amorphous In-Ga-Zn oxide (In:Ga:Zn = 1:1:4), O atom (neighbours Zn at 1.88 Å (which has 4 O), In at 2.06 Å (3 O), In at 2.14 Å (5 O); 2.91 Å from the defect) at an O vacancy holding one H (charge 0; as H on metal; the missing O was bonded to 2 In and 2 Zn; nearest metals In at 1.9 Å, In at 2.2 Å, Zn at 2.3 Å, Zn at 2.5 Å and In at 3.5 Å) by r²SCAN (remark: a learned potential made the glass; it may ionize in a larger cell; this form is never the stable one in HSE06) → atomic s spin population ρs in the PAW sphere 0.007 electrons, p-orbital spin population in the atom's PAW sphere 0.061 electrons
gas-phase reaction RuF3 → RuF2 + F by ωB97M-V//PBE0-D3(BJ) (remark: not checked against measurements; spin-orbit coupling is treated only roughly) → bond dissociation energy at 298 K (as an enthalpy) 313.9 kJ mol⁻¹, reaction Gibbs free energy at 298 K and 1 bar 282 kJ mol⁻¹, reaction Gibbs free energy at 500 K and 1 bar 260 kJ mol⁻¹, reaction Gibbs free energy at 700 K and 1 bar 237 kJ mol⁻¹
a-HfO2 with a surface OH coverage of 6.7 per nm², reaction O-H* + Ru(EtCp)2 → O-Ru(EtCp)* + EtCpH (Ru(EtCp)2 = bis(ethylcyclopentadienyl)ruthenium) at a full inhibitor layer of aniline (bound by aniline + OH* → C6H6N* + H2O; 4.2 per nm²), supercell area 1.19 nm², p_gas = 10 Pa by transition-state theory on optB88-vdW//r2SCAN+rVV10 (remark: not checked against measurements; from a constrained structure, not a true saddle; one patch of a glass that a learned potential made; with estimated vibrations) → activation energy for reaction out of the adsorbed state from the Arrhenius equation at 250 °C 5.27 eV, log10 k_fwd (k_fwd in s⁻¹, adsorbed reactant) at 250 °C -38.3, log10 of the reactive sticking coefficient at 250 °C -47.9
gaseous Ga(SiCl3)Cl2⁺, doublet, cation of: dichloro(trichlorosilyl)gallium by ωB97X-D3(BJ) → vibrational zero-point energy 0.246 eV, lowest harmonic vibrational frequency 16 cm^-1, largest harmonic wavenumber 707 cm^-1
the aqueous cleavage of the Si-O bond of Si(OH)3-OAl(OH)3⁻ (a cluster model of a silicate of Al) by water, 3 further explicit waters, in pure water, associative path by ωB97M-V/SMD//B3LYP-D4 (remark: this method missed its lab check; includes the metal's uptake of water; the metal may hold too few waters; forms with a further bridge, which can be much lower, were left out) → ΔGRC relative to isolated reactants (T = 25 °C) -0.2 kJ mol⁻¹, relative Gibbs free energy of TS1 (Si-O bond forming and 2 H transfers, 25 °C, separated reactants set to zero) 109.5 kJ mol⁻¹, ΔG of the adduct intermediate with respect to the separate reactants at 25 °C 59.0 kJ mol⁻¹, G_rel(TS2) at 25 °C (Si–O bond rupture, isolated reactants = 0) 60.0 kJ mol⁻¹, G_rel of the product complex (25 °C, reference: infinitely separated reactants) 20.6 kJ mol⁻¹
wurtzite Al0.67Sc0.33N with O on 6.25% of the anion sites and compensating vacancies on 2.08% of the cation sites, stress-free, one quasi-random Al31Sc16N45O3 cell by HSE06 → √(C33^D/ρ) 8.73 km s⁻¹
product complex of the gas-phase ligand exchange MoF6 + Al(N(CH3)2)3 → Mo(N(CH3)2)F5 + Al(N(CH3)2)2F, singlet state by ωB97M-V//ωB97X-D3(BJ) (ωB97X-V for some structures) (remark: not checked against measurements) → ΔH_298 with respect to the isolated reactants -199.8 kJ mol⁻¹
gaseous Hmmp, name: 1-methoxy-2-methyl-2-propanol by ωB97M-V//ωB97X-D3(BJ) → O 2p character of the orbital vacated on vertical ionization 62 %, C 2p character of the orbital vacated on vertical ionization 28 %, H 1s character of the orbital vacated on vertical ionization 6 %, RMS radius of the vertically ionized orbital 1.6 Å
TiAl (P4/mmm), free-standing 0.69 nm thick (111) film, indices of the four-atom cell, 3 atomic layers by RPBE on rescaled r2SCAN geometries (remark: functionals differ widely on its moments) → g(EF), electronic density of states per atom at the Fermi level 0.952 states/(eV atom)
gaseous ZnEt(nBu), name: butyl(ethyl)zinc by ωB97M-V//ωB97X-D3(BJ) → energy change on structural relaxation of the cation after vertical ionization -0.47 eV
germanium-doped ZrO2 in the polar Pca2_1 phase, Ge on 6.25% of cation sites, (001) film with εxx = εyy = +2% in the film plane, one quasirandom Zr30Ge2O64 supercell, monodomain, index 1 for the long axis, index 3 for the polarization direction relative to fluorite by LDA (remark: not checked against measurements) → elastic constant C44 76 GPa, elastic constant C55 49 GPa, elastic constant C66 84 GPa
splitting of chemisorbed SiI3CH3 into adsorbed SiI2CH3 and an iodine adatom on Si-terminated WSi2(112) with the tetragonal structure by harmonic transition-state theory on rev-vdW-DF2 (remark: this method missed its lab check on barriers) → base-10 logarithm of the forward reaction rate constant in s⁻¹ at 200 °C 10.4, base-10 logarithm of the forward reaction rate constant in s⁻¹ at 300 °C 10.9, base-10 logarithm of the forward reaction rate constant in s⁻¹ at 400 °C 11.2, log10(k_rev/s⁻¹) at 300 °C, per site at unit coverages -2.8, log10 of the reaction probability per incident gas molecule at 300 °C -0.3
gas-phase dissociation CuCp(NH3)⁺ → Cu(NH3)⁺ + Cp by ωB97M-V//ωB97X-D3(BJ) (remark: not checked against measurements) → fragmentation energy at 0 K 2.22 eV
clean Ru(0001), inhibitor layer of trimethylamine (bound by NMe3 → C3H8N* + ½ H2), 1.57 nm² surface unit cell by rev-vdW-DF2//r2SCAN+rVV10 (remark: r2SCAN+rVV10 missed its lab check on layers' densities and losses) → saturation packing density, limited by available sites or by a loss of over 1.1 eV in energy gain relative to the first molecule 3.2 molecules per nm²
the aqueous cleavage of the Si-N bond of Si(NH2)3-NHSi(NH2)3 (a cluster model of silicon nitride) by F⁻, 3 further explicit waters, etchant at 1 mol/L, associative path by ωB97M-V/SMD//B3LYP-D4 (remark: this method missed its lab check) → E_elec(PC) rel. to isolated reactants -23.8 kJ mol⁻¹
electron-impact cracking of PH2Br gas to PH2⁺ + Br + 2e⁻ by ωB97M-V//ωB97X-D3(BJ) (remark: not checked against measurements) → minimum energy thermochemically required for the reaction at 0 K 12.39 eV
β-Si3N4(0001) with NH2 and NH coverages of 6.0 and 6.0 nm⁻², band of the N-H stretch of hydrogen-bonded NH2 bonded to two Si (the higher in wavenumber of 2 such; one mode per cell) at the reacting site before the step N-MoCl4* + NH3 → N-MoCl3(NH2)* + HCl (earlier: MoCl5 binds at N-H and loses Cl as HCl; one surface proton had also moved), 1.5 nm² supercell by rev-vdW-DF2 (remark: not checked against measurements) → integrated IR absorption intensity per cell, polarised along the surface normal 100 km/mol
Mo(110), with half a layer of O in threefold hollows (2×1), surface O atom (bonded to 3 Mo, and to S of the adsorbate; 0.2 Å above the adsorbate-free surface's top heavy atom) beside reacted SF6 (split into F3S (on O) and 3 × F (on Mo)), coverage 0.89 per nm² by r2SCAN+rVV10 (remark: other products may be lower) → shortest O-Mo bond distance 2.09 Å, largest bonded O–Mo distance 2.18 Å, r(O_surf–S_ads) 1.90 Å
Al-doped antipolar orthorhombic Pbca ZrO2 with 6.25% Al on the cation sites and 1.56% charge-compensating O vacancies on the O sites, σ = 0, single SQS configuration, Zr30Al2O63 by PBEsol (remark: not checked against measurements) → energy difference from the polar Pca2_1 phase, E − E(Pca2_1) 7.9 meV per formula unit
porous low-k organosilicate glass (SiCOH) with two methyl groups per three Si atoms (simulated as Si27C18O45H54), reaction Si-O + H2 → Si-H + H-O of one molecule with one Si-O bond, at one 1.64 Å bond picked for a low transition state and for a low product, with the attacked Si bonded to 3 O and 1 C, and the leaving O to 2 Si at an angle of 128° to the bond, with the molecule beside it, before it reacts by r2SCAN+rVV10 (remark: the glass is a bond-switching model) → distance between the attacked Si and the leaving O 1.65 Å, Si(attacked)–H(attacking, from the molecule) distance 3.55 Å, attacking hydrogen–transferred hydrogen separation 0.74 Å, O(leaving)–H(transferred) distance 2.38 Å
rhombohedral LaAlO3 (R-3c), N on O's site, charge -1, atom: O with 2 Al at 1.89 to 1.92 Å and 4 La at 2.52 to 2.84 Å, 3.8 Å from the defect by PBEsol ΔSCF on r2SCAN geometries (remark: such values missed their lab check) → O 1s core-level binding energy shift from the defect-free crystal -0.17 eV
perovskite-type CaTiO3 in which hafnium replaces 1 of the titanium atoms in 8 formula units, stress-free, space group P1, pseudocubic axes a ≤ b ≤ c, single domain at 0 K and fixed strain by LDA (remark: the same calculation in r2SCAN+rVV10 missed its lab check; functionals disagree on how polar it is; the cell is polar, so this may be a frozen ferroelectric's response; r2SCAN+rVV10 overestimates undoped CaTiO3's permittivity) → secant permittivity along a between ±1 MV/cm 143, induced polarization along the a axis at 1 MV/cm for the stiffer field polarity 12.32 μC/cm2, energy storage density (ESD) at 1 MV/cm in the stiffer of the ±a directions 4.90 J/cm³, induced polarization P_ind (1 MV/cm, E ∥ a, softer sense) 12.77 μC/cm2, energy storage density at 1 MV/cm along the a axis, in the softer sense 4.88 J/cm³
CoSi2 (Fm-3m), Ag migration by the interstitial mechanism by r²SCAN (remark: not checked against measurements) → relative energy of the true interstitial configuration, referenced to the most stable configuration with the atom on a host site 0.68 eV
cubic gallium(III) nitride (F-43m), slip by 1/6[11-2] on the (111) plane, twinning-type slip in the glide set, adjacent to an intrinsic stacking fault by r²SCAN → modulus of the Burgers vector for this slip 1.837 Å